Simulation summary

Calculations on Ge₄La₃Pd₄ (Immm) with DFT-r2SCAN yield a highest mode slope of 3.9 cm-1/GPa, a highest mode Gruneisen parameter of 1.68, a least Gruneisen parameter of modes from 50 cm-1 of 1.3 and a bulk modulus of 97 GPa. Calculations on perovskite rubidium copper trifluoride (I4/mcm) with DFT-r2SCAN yield a rms displacement along one axis at 298 K (Rb) of 0.111 Å, a rms displacement along one axis at 298 K (Cu) of 0.092 Å and a rms displacement along one axis at 298 K (F) of 0.117 Å.